At the r2SCAN level, La₃AlO₆ (221) (Cmc2₁) (remark: may be polar) shows an E_surf of 1.02 J/m^2. According to r2SCAN, BaZnAsF (101) (P4/nmm) has an E_surf of 0.58 J/m^2. At the r2SCAN level, B2 CaCd (111) (Pm-3m) shows an E_surf of 0.75 J/m^2. According to r2SCAN, Ti₃V₂Ge₃ (0001) (P6₃/mcm) has an E_surf of 1.94 J/m^2. According to r2SCAN, the (110) surface of TiSi2O6 (C2/c) has an E_surf of 0.74 J/m^2. At the r2SCAN level, the (112) surface of BaIrGa6 (P4/mmm) shows an E_surf of 0.99 J/m^2. At the r2SCAN level, the (130) surface of Y2Zn5Si (Cmcm) shows an E_surf of 1.43 J/m^2. According to r2SCAN, Ca₂MgNi₁₆ (01-11) (R3m) has an E_surf of 1.87 J/m^2. At the r2SCAN level, BaZnS₂ (001) (Pnma) shows an E_surf of 0.59 J/m^2. According to r2SCAN, FeCoB₂ (102) (Pmc2₁) has an E_surf of 2.20 J/m^2. According to r2SCAN, D03 Fe₃Ge (311) has an E_surf of 1.77 J/m^2. At the r2SCAN level, LaGa₂Al₂ (112) (I4/mmm) shows an E_surf of 0.80 J/m^2.